underdense amorphous InGaZnO4 of density 4.75 g/cm³, O atom (bonded to 2 Ga and 1 Zn; 3.80 Å from the defect) at an O vacancy (charge +2; the missing O was bonded to 2 In, 1 Ga and 1 Zn; nearest metals Ga at 2.1 Å, In at 2.2 Å, In at 2.7 Å, Zn at 2.9 Å and Ga at 3.1 Å); HSE06 on r²SCAN geometries (remark: such values missed their lab check; a learned potential made the glass; includes a lasting rearrangement of the glass); nuclear quadrupole coupling constant C_Q of ¹⁷O: 5.56 MHz